At the harmonic transition-state theory on rev-vdW-DF2 level, the reaction Cu(iPr-amd)* → Cu* + iPr-amd* on Al-terminated θ-CuAl2(001) precovered with 21.9 Cu per nm² (1.83 nm² cell, iPr-amd: N,N'-diisopropylacetamidinate) (remark: this method missed its lab check on clean surfaces' barriers; the saddle has no imaginary mode on a rigid slab; the surface itself rearranges; counts from the reactant's rearranged layer; the layer is metastable; may be too fast, as any rise to the separated fragments isn't counted) shows a log10 of the fraction of gas-phase collisions with the surface that lead to reaction at 300 °C of 0.0.